## Sn4S7Se [R3m], at 4.5 GPa
DFT (r2SCAN) results
theoretical lowest direct band-gap energy E_dir: 1.159 eV

## cadmium zirconium nitride (CdZr3N) [Pmmm], with the lattice vectors of MgZr3N
DFT (r2SCAN) results
room-temperature resistivity: 42 μΩ-cm